Within r²SCAN+D3(BJ)-ATM, the point defect Vac_N⁰ (next to 6 Sc) in Sc3InN4 (scandium indium nitride) (C2/m, #12) (vs. pure elements, 32 atoms/cell) (remark: doubtful: it includes the strain energy of another functional's geometry) is found to have a formation energy of 4.5 eV. The point defect Ni_Fe in LiNbO3-type FeTiO3 (1 of 8 replaced) was studied in PBE (remark: doubtful: the moment doesn't fit the electron count, so bands are partly filled on this k-mesh), where its calculated widest gap near the Fermi level equals 0.694 eV and its calculated gap between filled and empty levels equals 0.000 eV. Within AM05, B substituting for N (next to 4 Nb and 2 Ta) in TaNbN2 (Imm2) (25% B) is found to have a density of states within about 0.4 eV of the Fermi level of 0.550 states/eV per atom. GeSn5N8 (Pm) was studied in WC (remark: doubtful: the gap is so narrow that the bands may be inverted), where its hole mass (harmonic mean over directions) equals 2.096 m_e. CeSnO4 (I41/amd) was studied in SevenNet-l3i5 (machine-learned potential), where its elastic constant C44 equals 37.19 GPa and its highest zone-centre vibration of the computed cell equals 715.8 cm⁻¹. The point defect Ta_Hf⁰ in HfTa2C3 (hafnium tantalum carbide) (I4/mmm, #139) (vs. pure elements, 30 atoms/cell) was studied in PBE (remark: doubtful: it includes the strain energy of another functional's geometry), where its formation energy equals 0.7 eV. A neutral S-on-Se antisite in Pb4S2SeTe (R3m) (under -2% of biaxial strain in the (0001) plane, 32-atom cell, from the pure elements) was studied in PBE, where its formation energy equals 0.0 eV. Within PBEsol+D3, the point defect Ge_P in Al2NP (R3m, #160) (25% Ge substitution) (remark: doubtful) is found to have a net spin moment of the cell of 0.112 μB and a largest spin moment on one atom of 0.034 μB. Within PBE, a (111) slab of Cu (Fm-3m, #225) (film 4.2 angstroms in thickness) is found to have a mean distance to the nearest neighbour of 2.564 Å, a distance between the film's outermost nuclei of 2.092 Å and a shortest distance between two atoms of 2.564 Å. MgCd3Zn2O6 (Cm) was studied in MACE-MPA-0 (machine-learned potential), where its formation energy equals -1.5 eV per atom. The point defect Zn_Al (site 3 of 3) in GaAl3O6 (gallium aluminum oxide) (R3, #146) (1 of 12 replaced) was studied in LDA, where its net spin moment of the cell equals 0.999 μB and its largest spin moment on one atom equals 0.128 μB. Within SevenNet-l3i5 (machine-learned potential), a (010) slab of Fe-Co-Pd-Ni compound Fe3CoPdNi (Amm2, #38) (film 5.5 angstroms in thickness) is found to have a surface energy of 2.5 J/m². A (100) slab of Si5C (Imm2, #44) (film 5.3 angstroms in thickness) was studied in PBE (remark: doubtful: it includes the strain energy of another functional's geometry), where its surface energy equals 1.4 J/m². The point defect Vac_Si⁰ in wurtzite SiC (C-rich case, periodic cell with 48 atoms) was studied in MACE-MPA-0 (machine-learned potential), where its formation energy equals 5.3 eV. Sc5InN6 (scandium indium nitride) (C2/m, #12) was studied in LDA (remark: doubtful: it includes the strain energy of another functional's geometry), where its formation energy equals -2.0 eV per atom. Within PBEsol, a (11-20) slab of CoPtO2 delafossite (film 7.0 angstroms in thickness) is found to have a work function of 4.6 eV. Within MACE-MPA-0 (machine-learned potential), a (11-20) slab of Ni-Fe compound NiFe (P-6m2, #187) (film 6.3 angstroms in thickness) is found to have a surface energy of 2.5 J/m². Within LDA, PdNiGe2 (palladium nickel germanide) (P21/m, #11) is found to have a density of states within about 0.2 eV of the Fermi level of 0.348 states/eV per atom. Within SevenNet-0 (machine-learned potential), Al2NAs (P-4m2, #115) is found to have a volume of 16 Å³ per atom. A (010) slab of Si3GeC2 (Cc, #9) (film 5.1 angstroms in thickness) was studied in PBEsol, where its mean distance to the nearest neighbour equals 1.939 Å, its distance between the film's outermost nuclei equals 4.831 Å and its shortest distance between two atoms equals 1.809 Å. Within HSE06@PBE, a (11-20) slab of KBrF6 (R-3, #148) (film 11.3 angstroms in thickness) is found to have a calculated band gap of 5.0 eV. Within PBE, spinel Hf3N4 is found to have an electron effective mass of 0.27 electron masses. The point defect Nb_Ti (next to 6 C) in Ti2Zr2C3N (R3m, #160) (25% Nb substitution) was studied in PBEsol, where its density of states within about 0.4 eV of the Fermi level equals 0.248 states/eV per atom. The point defect Vac_O⁰ (next to 1 Ge and 2 Sn) in Sn2GeSiO8 (P2/m, #10) (periodic cell with 48 atoms) was studied in HSEsol, where its calculated widest gap near the Fermi level equals 2.631 eV and its calculated gap between filled and empty levels equals 2.631 eV. Within PBEsol, BiIn3O6 (bismuth indium oxide) (R3, #146) is found to have a calculated widest gap near the Fermi level of 1.740 eV and a calculated gap between filled and empty levels of 1.740 eV. The point defect Vac_Zr⁰ (4-fold site) in Zr3GeO8 (I-42m, #121) (vs. pure elements, 24 atoms/cell) was studied in PBEsol (remark: doubtful: it includes the strain energy of another functional's geometry), where its formation energy equals 16.8 eV. Within PET-MAD-S 1.6 (machine-learned potential), a (11-20) slab of HfZrTi2N4 (hafnium zirconium titanium nitride) (R-3m, #166) (film 7.8 angstroms in thickness) is found to have a surface energy of 3.0 J/m². SrNi2Ge2 (strontium nickel germanide) (I4/mmm, #139) was studied in LDA, where its density of states within about 0.2 eV of the Fermi level equals 0.624 states/eV per atom. Within PBE, the point defect P_i⁰ in InAl3PAs3 (Pm, #6) (vs. pure elements, 32 atoms/cell) (remark: doubtful: it includes the strain energy of another functional's geometry) is found to have a formation energy of 2.7 eV. A (001) slab of monoclinic ZrO2 (film 8.0 angstroms in thickness) was studied in LDA (remark: doubtful: the cells may differ in a second way, such as a distortion that only some of them made, so their differences needn't come from the stated change), where its electron affinity equals 3.8 eV. Measurements on ZrO2 (phase not stated) find an electron affinity of 2.5 eV. The point defect Va_O⁰ (site 2 of 3) in ZnV2O6 (zinc vanadium oxide) (C2, #5) (vs. pure elements, 36 atoms/cell) was studied in vdW-DF2 (remark: doubtful: it includes the strain energy of another functional's geometry), where its formation energy equals 4.1 eV. Within PBEsol, the point defect S_Sn⁰ in Cu2HgSnS4 (copper mercury tin sulfide) (I-42m, #121) (vs. pure elements, 32 atoms/cell) (remark: doubtful: it includes the strain energy of another functional's geometry) is found to have a formation energy of 2.9 eV.